Calculated properties

| crystal | symmetry | functional | computed smallest direct gap from G₀W₀, neglecting the electron–hole interaction [eV] |
|---|---|---|---|
| Ga2Ge2O7 | P21/c, No. 14 | G₀W₀@r²SCAN | 5.50 |